Simulation summary

Calculations on rhombohedral Li4RaBi2 [R-3m] with r2SCAN+rVV10 yield an energy offset between the first and second valence bands of 0.00 eV.

With r²SCAN, we obtain for orthorhombic osmium diantimonide [Pnnm] an energy offset between the first and second valence bands of 0.00 eV.